Compound & Symmetry & System & Functional & Remark & Result \\
\hline
a-Si3N4 with 4.3 NH2/nm² and 4.3 NH/nm² & - & etch step (*N)2(*NH)Si(NH2) + HF(g) → (*N)2SiF(NH2)···*NH2 (HF adding across the Si-N back bond (to *NH)), at the Si that starts bonded to N at 1.71, N at 1.71, N at 1.81 and N at 1.85 Å, 1.16 nm² cell & r2SCAN+rVV10 & one patch of a glass that a learned potential made; one site of one small amorphous model; the surface is metastable, as it has a lower form & zero-point correction to the activation barrier (from the adsorbed state) 0.07 eV; zero-point correction to the transition-state energy (relative to the separated reactants) 0.13 eV; zero-point correction to the adsorption energy before reaction 0.06 eV \\
amorphous InGaZnO4 of low density (5.24 g/cm³) & - & Zn atom (bonded to 4 O at 1.89 to 2.27 Å), defect-free, quenched sample 7 & HSE06 on r2SCAN geometries & such values missed their lab check; a learned potential made the glass & quadrupole coupling C_Q of ⁶⁷Zn 36.7 MHz \\
clean Mo(110) surface & - & reaction [C4H7O]* + Mo(PhEt)2 → [C4H7O]Mo(PhEt)* + PhEt (Mo(PhEt)2 = bis(ethylbenzene)molybdenum) at a full inhibitor layer of butanal (bound by butanal → C4H7O* + ½ H2; 5.9 per nm²), less one molecule per cell,, 1.54 nm² periodic slab model & r2SCAN+rVV10 & not checked against measurements & reaction energy (from the separated reactants to the separated products) 2.41 eV \\
gas-phase dissociative electron attachment e⁻ + ZnCl(acac) → ZnCl + acac⁻ & - & acac: acetylacetonato & r2SCAN-D4//ωB97X-D3(BJ) & not checked against measurements & thermochemical threshold energy at 0 K 1.36 eV \\
clean Cu(111) surface & - & reaction RuO4 → RuO3* + O* at a full inhibitor layer of methanesulfonic acid (bound by MeSO3H → CH3SO3* + ½ H2; 5.4 per nm²), less one molecule per cell,, 1.48 nm² periodic slab model & rev-vdW-DF2//r2SCAN+rVV10 & not checked against measurements; the inhibitors move aside, over an unknown barrier; the reference layer relaxed to a lower form & transition-state energy (relative to the separated reactants) 0.02 eV; activation barrier (from the adsorbed state) 1.25 eV; shift of the transition-state energy by the inhibitor (inhibited less uninhibited surface, each at its best site) 1.81 eV; reaction energy (from the separated reactants to the adsorbed products) -0.26 eV \\
amorphous In-Zn oxide (In:Zn = 1:2) & - & O atom (bonded to 1 In and 3 Zn; 3.92 Å from the defect) at interstitial H (charge +1; as a hydroxyl; nearest metals Zn at 2.4 Å, Zn at 2.6 Å, Zn at 2.6 Å, Zn at 2.6 Å and Zn at 2.7 Å) & r²SCAN & such values missed their lab check; a learned potential made the glass; the structure isn't a minimum in HSE06 & quadrupole coupling C_Q of ¹⁷O 3.04 MHz; field-gradient asymmetry η 0.53 \\
reaction Ru(C2H4)Cp(CO)2* → RuCp(CO)2* + C2H4* on Ru(10-11) & - & - & harmonic transition-state theory on optB88-vdW//rev-vdW-DF2 & the same calculation in rev-vdW-DF2 missed its lab check on barriers; a ligand is bound by another atom than usual; DFT didn't follow the whole path & log10 of the forward rate constant in s⁻¹ (200 °C) 6.4; log10 of the forward rate constant in s⁻¹ (300 °C) 7.5; log10 of the forward rate constant in s⁻¹ (400 °C) 8.3 \\
tetragonal (P42/nmc) Hf0.5Zr0.5O2:Sr with Sr at a cation-site fraction of 9.38% and compensating V_O at an O-site fraction of 4.69% & - & stress-free, Zr15Hf14Sr3O61 SQS supercell, one configuration & GGA-PBEsol & the same calculation in r2SCAN+rVV10 missed its lab check; the tetragonal cell is distorted, and is tetragonal only on average; the cell is held, and may deform if free; nearer to cubic than to tetragonal & mean static permittivity (at fixed strain) 36.5; lowest principal static permittivity (at fixed strain) 27.1; middle principal static permittivity (at fixed strain) 33.6; highest principal static permittivity (at fixed strain) 48.7 \\
SiOCH model surface of methylated a-SiO2 (2.8 Si-CH3/nm², 1.4 OH/nm²) & - & trichloro(cyclopentadienyl)hafnium adsorbed, 1.45 nm² periodic slab model & ωB97M-V//r2SCAN+rVV10 & not checked against measurements; one patch of a glass that a learned potential made; the slab may have a lower form & molecular adsorption energy (negative if bound) -0.89 eV \\
the gas-phase dissociative electron attachment e⁻ + SeH(SiH3) → Se(SiH3)⁻ + H & - & - & ωB97M-V//ωB97X-D3(BJ) & not checked against measurements & thermochemical threshold energy at 0 K 0.62 eV \\
GaCl3 on hydroxylated wurtzite-phase ZnO(0001) carrying 5.6 μ-OH groups per nm² & - & adsorbed as the whole molecule, 0.92 per square nanometre & r2SCAN+rVV10 & partly dissociated, with a bond stretched by over 18%; the slab has an unscreened polarization field; at best metastable, as a reacted form is lower in r2SCAN+rVV10; a bond of the surface opens & net Bader charge on the adsorbate -0.14 e; vacuum level shift on adsorption 2.25 eV \\
gaseous WF3 & - & name: tungsten trifluoride & ωB97M-V//ωB97X-D3(BJ) & a ground state's spin is unsure & ground-state spin multiplicity 4 \\
monoclinic hafnium dioxide & No. 14 & iron interstitial, charge -1, spin 1/2, about C1 symmetry, nucleus: Hf with 7 O at 2.10 to 2.26 Å and 1 Fe at 2.70 Å, 2.7 Å from the atom with the most spin & PBEsol on HSE06 geometries & - & net spin on the atom (in its Voronoi cell) -0.037 electrons \\
ruthenium monosilicide & No. 221 & chemical (antisite) disorder, S_LRO = 0.51, versus 1 for the ordered crystal and 0 for random site occupancy, static ions, orientational average & PBEsol + Kubo-Greenwood & not checked against measurements; the true value may be far higher, owing to localization; the lattice partly rebuilt itself on relaxing; a cell changed shape, which a film might not allow & residual resistivity 316 μΩ cm \\
the reaction Ti(CH3)* + H* → Ti* + CH4* on Si-terminated C54-TiSi2(111) & - & - & rev-vdW-DF2 & this method puts whole depositions too far uphill & reaction energy (each species adsorbed separately) -0.01 eV \\
HF surface species on a RuAl(100) slab with aluminum termination & - & - & rev-vdW-DF2 & this method missed its lab check; some starts fell apart, so it may be short-lived & adsorption energy (negative if bound) -0.32 eV \\